Calculated properties

r²SCAN predicts that Ca3Cd2Se4Te (Cm) (remark: doubtful: the cell and its end members may not have kept one structure) has an excess enthalpy over a mechanical mixture of I4/m Ca$_5$Se$_4$Te and I4/m Cd$_5$Se$_4$Te of 12.97 meV per atom.